First-principles data

crystal; case; functional; remark; result
dissociation of adsorbed CH2C(CH2)CH2O into adsorbed trimethylenemethane and O on Ru(0001); tmm: trimethylenemethane; harmonic transition-state theory on RPBE//rev-vdW-DF2; -; "log10 k_fwd (s⁻¹) at 200 °C 6.5; log10 k_fwd (s⁻¹) at 300 °C 7.7; log10 k_fwd (s⁻¹) at 400 °C 8.6; log10 of the reverse rate coefficient in s⁻¹ per surface site at 300 °C, for unit coverages of the reacting species -3.6"
CH3C(O)2CHC(CH3)O* → CH3C(CH)O* + CH3C(O)O* on Ir(111); -; harmonic transition-state theory on optB88-vdW//rev-vdW-DF2; the same calculation in rev-vdW-DF2 missed its lab check on barriers; "log10 k_fwd (s⁻¹) at 200 °C 11.7; log10 k_fwd (s⁻¹) at 300 °C 12.0; log10 k_fwd (s⁻¹) at 400 °C 12.2; log10 of the reverse rate coefficient in s⁻¹ per surface site at 300 °C, for unit coverages of the reacting species -0.6"
H loss from cyclo[CH2CH2CH2CHCH]* to the surface, giving cyclo[CH2CH2CHCHCH]* + H*, on Mo(111); -; harmonic transition-state theory on RPBE//rev-vdW-DF2; -; "log10 k_fwd (s⁻¹) at 200 °C 10.0; log10 k_fwd (s⁻¹) at 300 °C 10.5; log10 k_fwd (s⁻¹) at 400 °C 10.9; log10 of the reverse rate coefficient in s⁻¹ per surface site at 300 °C, for unit coverages of the reacting species 8.5; base-10 logarithm of the reactive sticking coefficient at 300 °C -3.3"
Al(CH3)3* dissociation to Al(CH3)2* + CH3* on CH3-precovered Rh(111) (7.0 CH3 nm⁻²); periodic surface cell of 1.01 square nanometres; harmonic transition-state theory on rev-vdW-DF2; "this method missed its lab check on clean surfaces' barriers; the saddle has no imaginary mode on a rigid slab; the saddle is mainly another motion than the bond's breaking; may be too fast, as any rise to the separated fragments isn't counted"; "log10 k_fwd (s⁻¹) at 200 °C 2.5; log10 k_fwd (s⁻¹) at 300 °C 3.7; log10 k_fwd (s⁻¹) at 400 °C 4.6; log10 of the unblocked reaction probability per gas-surface encounter at 300 °C (no blocking by the layer) -9.5"
TiCl* → Ti* + Cl* on the Si-terminated C49-TiSi2(021) surface (a < c < b); -; harmonic transition-state theory on RPBE//rev-vdW-DF2; the surface itself rearranges; "log10 k_fwd (s⁻¹) at 200 °C -4.3; log10 k_fwd (s⁻¹) at 300 °C -1.5; log10 k_fwd (s⁻¹) at 400 °C 0.5; log10 of the reverse rate coefficient in s⁻¹ per surface site at 300 °C, for unit coverages of the reacting species 7.1"
elementary step CHNH* → CH* + NH* on TiN(100) with mixed N/Ti termination; -; harmonic transition-state theory on RPBE//rev-vdW-DF2; -; "log10 k_fwd (s⁻¹) at 200 °C -5.9; log10 k_fwd (s⁻¹) at 300 °C -2.6; log10 k_fwd (s⁻¹) at 400 °C -0.3; log10 of the reverse rate coefficient in s⁻¹ per surface site at 300 °C, for unit coverages of the reacting species 6.7"
splitting of adsorbed Al(CH3CH(CH2)CH3)Cl2 into surface-bound Al(CH3CH(CH2)CH3)Cl and one chlorine adatom on the Al/Ni-terminated (110) face of NiAl; -; harmonic transition-state theory on optB88-vdW//rev-vdW-DF2; the same calculation in rev-vdW-DF2 missed its lab check on barriers; "log10 k_fwd (s⁻¹) at 200 °C 7.6; log10 k_fwd (s⁻¹) at 300 °C 8.6; log10 k_fwd (s⁻¹) at 400 °C 9.3; log10 of the reverse rate coefficient in s⁻¹ per surface site at 300 °C, for unit coverages of the reacting species 11.9; base-10 logarithm of the reactive sticking coefficient at 300 °C 0.0"
CH2NH* → CHNH* + H* on the Mo/Si-terminated (110) surface of tetragonal MoSi2; -; harmonic transition-state theory on optB88-vdW//rev-vdW-DF2; the same calculation in rev-vdW-DF2 missed its lab check on barriers; "log10 k_fwd (s⁻¹) at 200 °C 7.7; log10 k_fwd (s⁻¹) at 300 °C 8.7; log10 k_fwd (s⁻¹) at 400 °C 9.4; log10 of the reverse rate coefficient in s⁻¹ per surface site at 300 °C, for unit coverages of the reacting species 6.7; base-10 logarithm of the reactive sticking coefficient at 300 °C 0.0"
elementary step Al(CH2CHCH2)(C2H5)2* → Al(CH2CHCH2)(C2H5)* + C2H5* on CoAl(110) with mixed Al/Co termination; -; harmonic transition-state theory on r²SCAN+rVV10//rev-vdW-DF2; "the same calculation in rev-vdW-DF2 missed its lab check on barriers; a bond is so stretched that an adsorbate may be little more than its pieces; close to its periodic image, so may depend on the cell's size; the barrier may be far too high, as the path may not begin at the reactant's lowest pose; the path may not begin at the reactant's pose; the slab's lower magnetic state isn't used"; "log10 k_fwd (s⁻¹) at 200 °C 10.1; log10 k_fwd (s⁻¹) at 300 °C 10.2; log10 k_fwd (s⁻¹) at 400 °C 10.3"
surface step cyclo[CH(SiCl)CHCHCHCH]* → (Cp)* + SiCl* on the Ru/Si-terminated CsCl-type RuSi(110) surface; -; harmonic transition-state theory on optB88-vdW//rev-vdW-DF2; the same calculation in rev-vdW-DF2 missed its lab check on barriers; "log10 k_fwd (s⁻¹) at 200 °C 4.7; log10 k_fwd (s⁻¹) at 300 °C 6.2; log10 k_fwd (s⁻¹) at 400 °C 7.2; log10 of the reverse rate coefficient in s⁻¹ per surface site at 300 °C, for unit coverages of the reacting species 9.7"
reaction Al(N(CH3)2)(C2H5)2* → Al(N(CH3)2)(C2H5)* + C2H5* on Al-terminated Al3Ti(110); -; harmonic transition-state theory on r²SCAN+rVV10//rev-vdW-DF2; "the same calculation in rev-vdW-DF2 missed its lab check on barriers; the saddle is mainly another motion than the bond's breaking"; "log10 k_fwd (s⁻¹) at 200 °C 10.2; log10 k_fwd (s⁻¹) at 300 °C 10.4; log10 k_fwd (s⁻¹) at 400 °C 10.6; log10 of the reverse rate coefficient in s⁻¹ per surface site at 300 °C, for unit coverages of the reacting species 8.0; base-10 logarithm of the reactive sticking coefficient at 300 °C 0.0"
CH2NH2* decomposition to CH2* and NH2* over the N-terminated (10-11) facet of epsilon-TaN; -; harmonic transition-state theory on r²SCAN+rVV10//rev-vdW-DF2; the same calculation in rev-vdW-DF2 missed its lab check on barriers; "log10 k_fwd (s⁻¹) at 200 °C 3.1; log10 k_fwd (s⁻¹) at 300 °C 5.0; log10 k_fwd (s⁻¹) at 400 °C 6.2; log10 of the reverse rate coefficient in s⁻¹ per surface site at 300 °C, for unit coverages of the reacting species -8.9"
the reaction MoF6* + Si* → MoF5* + SiF* on Si-terminated Mo3Si(110); -; harmonic transition-state theory on r²SCAN+rVV10//rev-vdW-DF2; the same calculation in rev-vdW-DF2 missed its lab check on barriers; "common logarithm of the rate constant of the forward reaction in s⁻¹ per site, at 200 °C and unit coverages 1.4; common logarithm of the rate constant of the forward reaction in s⁻¹ per site, at 300 °C and unit coverages 3.3; common logarithm of the rate constant of the forward reaction in s⁻¹ per site, at 400 °C and unit coverages 4.6; log10 of the reverse rate coefficient in s⁻¹ per surface site at 300 °C, for unit coverages of the reacting species -4.3"
RhF6_ads + SiH3_ads → RhF5_ads + SiH3F_ads over MnP-type RhSi(011) with Si termination (cell axes b < a < c); -; harmonic transition-state theory on r²SCAN+rVV10//rev-vdW-DF2; "the same calculation in rev-vdW-DF2 missed its lab check on barriers; only an estimate, as no saddle converged"; "common logarithm of the rate constant of the forward reaction in s⁻¹ per site, at 200 °C and unit coverages 5.2; common logarithm of the rate constant of the forward reaction in s⁻¹ per site, at 300 °C and unit coverages 6.5; common logarithm of the rate constant of the forward reaction in s⁻¹ per site, at 400 °C and unit coverages 7.4; log10 of the reverse rate coefficient in s⁻¹ per surface site at 300 °C, for unit coverages of the reacting species -11.0"
the reaction CHCHC* → CHCC* + H* on Sc/Si-terminated ScSi(010) (axes c < a < b); -; harmonic transition-state theory on RPBE//rev-vdW-DF2; -; "log10 k_fwd (s⁻¹) at 200 °C -3.5; log10 k_fwd (s⁻¹) at 300 °C -0.5; log10 k_fwd (s⁻¹) at 400 °C 1.6"
reaction between adsorbed SiH4 and one fluorine adatom yielding surface-bound SiH3 and HF on the Si-terminated (011) face of IrSi (axes chosen so that b < a < c); -; harmonic transition-state theory on optB88-vdW//rev-vdW-DF2; the same calculation in rev-vdW-DF2 missed its lab check on barriers; "common logarithm of the rate constant of the forward reaction in s⁻¹ per site, at 200 °C and unit coverages -7.2; common logarithm of the rate constant of the forward reaction in s⁻¹ per site, at 300 °C and unit coverages -3.9; common logarithm of the rate constant of the forward reaction in s⁻¹ per site, at 400 °C and unit coverages -1.6; log10 of the reverse rate coefficient in s⁻¹ per surface site at 300 °C, for unit coverages of the reacting species 0.2"
the reaction Al(CH3)F* → Al(CH3)* + F* on Al-terminated γ-TiAl(110); -; harmonic transition-state theory on RPBE//rev-vdW-DF2; -; "log10 k_fwd (s⁻¹) at 200 °C 9.4; log10 k_fwd (s⁻¹) at 300 °C 10.0; log10 k_fwd (s⁻¹) at 400 °C 10.5; log10 of the reverse rate coefficient in s⁻¹ per surface site at 300 °C, for unit coverages of the reacting species 12.5"
reaction AlH3(N(CH3)3)* → AlH3* + N(CH3)3* on Al-terminated θ-CuAl2(001) precovered with 1.1 acac per nm²; 1.83 nm² cell, acac: acetylacetonate; harmonic transition-state theory on r²SCAN+rVV10//rev-vdW-DF2; "the same calculation in rev-vdW-DF2 missed its lab check on clean surfaces' barriers; only an estimate, as no saddle converged; may be too fast, as any rise to the separated fragments isn't counted"; "log10 k_fwd (s⁻¹) at 200 °C 2.1; log10 k_fwd (s⁻¹) at 300 °C 4.1; log10 k_fwd (s⁻¹) at 400 °C 5.5; log10 of the unblocked reaction probability per gas-surface encounter at 300 °C (no blocking by the layer) 0.0"
BO* + * → B* + O* on Al-terminated Al3Ta(110), with * a surface site; -; harmonic transition-state theory on rev-vdW-DF2; this method missed its lab check on barriers; "log10 k_fwd (s⁻¹) at 200 °C -2.8; log10 k_fwd (s⁻¹) at 300 °C -0.1; log10 k_fwd (s⁻¹) at 400 °C 1.7; log10 of the reverse rate coefficient in s⁻¹ per surface site at 300 °C, for unit coverages of the reacting species 6.8"
elementary step CHCCHO* + O* → CHCCO* + OH* on Cu(111); -; harmonic transition-state theory on optB88-vdW//rev-vdW-DF2; the same calculation in rev-vdW-DF2 missed its lab check on barriers; "common logarithm of the rate constant of the forward reaction in s⁻¹ per site, at 200 °C and unit coverages 4.0; common logarithm of the rate constant of the forward reaction in s⁻¹ per site, at 300 °C and unit coverages 5.7; common logarithm of the rate constant of the forward reaction in s⁻¹ per site, at 400 °C and unit coverages 6.9; log10 of the reverse rate coefficient in s⁻¹ per surface site at 300 °C, for unit coverages of the reacting species 3.1"
the reaction AlH(CH3)F* → AlHF* + CH3* on Al-terminated RuAl(100); -; harmonic transition-state theory on optB88-vdW//rev-vdW-DF2; the same calculation in rev-vdW-DF2 missed its lab check on barriers; "log10 k_fwd (s⁻¹) at 200 °C -1.0; log10 k_fwd (s⁻¹) at 300 °C 1.4; log10 k_fwd (s⁻¹) at 400 °C 3.1; log10 of the reverse rate coefficient in s⁻¹ per surface site at 300 °C, for unit coverages of the reacting species 5.8; base-10 logarithm of the reactive sticking coefficient at 300 °C 0.0"
fragmentation of surface-bound CNH into surface-bound NH and a carbon adatom on the (001) face of beta-Mo2N terminated by molybdenum and nitrogen; -; harmonic transition-state theory on rev-vdW-DF2; "this method missed its lab check on barriers; the program warned about an electronic state; the saddle has no imaginary mode on a rigid slab"; "log10 k_fwd (s⁻¹) at 200 °C -1.8; log10 k_fwd (s⁻¹) at 300 °C 0.8; log10 k_fwd (s⁻¹) at 400 °C 2.6"